DFT results

With vdW-DF-cx, we obtain for PdAs2 (I4/mmm) a lowest zone-center optical phonon frequency (negative if imaginary) of 51.34 cm⁻¹.